DFT results

Task: estimate the r2SCAN+D4 result for an ultrathin sheet of Sr$_2$ZnO$_2$I$_2$.
Answer: electron affinity 3.27 eV

Task: estimate the SG4 result for a (100)-oriented FrLiZnPo$_2$ surface (I$\bar{4}$m2) (4.6 Å film).
Answer: electron affinity 3.06 eV

Task: estimate the HSE06 hybrid DFT result for the (100) surface of Li2ZnSiS4 (I-4) (11.1 Å film).
Answer: electron affinity 3.03 eV

Q: What does r2SCAN meta-GGA give for a (0001)-oriented SrAg$_2$S$_2$ surface (P$\bar{3}$m1) (20.7 Å film)?
A: The electron affinity is 3.65 eV.

Q: What does HISS give for a (100)-oriented KAg$_2$PSe$_4$ surface (I$\bar{4}$2m) (6.8 Å film)?
A: The electron affinity is 2.98 eV.

Task: estimate the rVV10 result for an ultrathin sheet of Sr$_2$SeBr$_2$ (R$\bar{3}$m) (1 layer).
Answer: electron affinity 3.39 eV

Q: What does rev-vdW-DF2 give for the (11-20) surface of LiBeAs (P63mc) (7.7 Å film)?
A: The electron affinity is 3.28 eV.

Task: estimate the DFT-LDA result for a (010)-oriented Pb$_3$CdSSe$_3$ surface (Cm) (4.2 Å film).
Answer: electron affinity 3.33 eV

Task: estimate the HSE06 hybrid DFT result for a Va$_{\mathrm{Se}}$[0] center (site 1 of 3) in a sheet of Hf$_2$Pt$_3$S$_7$Se$_3$ (30-atom cell) (remark: doubtful).
Answer: electron affinity 4.57 eV

Q: What does r2SCAN meta-GGA give for a (11$\bar{2}$0)-oriented ZnHfN$_2$ surface (P3m1) (4.8 Å film)?
A: The electron affinity is 2.30 eV.

Task: estimate the r2SCAN+SOC result for a (010)-oriented Ba$_2$CN$_2$Br$_2$ surface (C2/m) (4.6 Å film).
Answer: electron affinity 1.53 eV

Q: What does r2SCAN meta-GGA give for a (100)-oriented IrSbS surface (Pca2$_1$) (6.0 Å film)?
A: The electron affinity is 4.51 eV.

Q: What does HSE06+D3 give for an ultrathin sheet of ordered Hf$_{0.5}$Zr$_{0.5}$S$_{0.5}$Se$_{1.5}$ (Cm) (1 layer)?
A: The electron affinity is 4.95 eV.

Task: estimate the r2SCAN+rVV10 result for a (110)-oriented ordered Sc$_{0.5}$Al$_{0.5}$N surface (P4/nmm) (10.8 Å film).
Answer: electron affinity 2.70 eV

Task: estimate the PBEsol+D3(BJ) result for an ultrathin sheet of AgGaP$_2$S$_6$ (C2) (1 layer).
Answer: electron affinity 4.43 eV

Q: What does vdW-DF-cx give for the (010) surface of SrHOI (Pnma) (10.5 Å film)?
A: The electron affinity is 1.24 eV.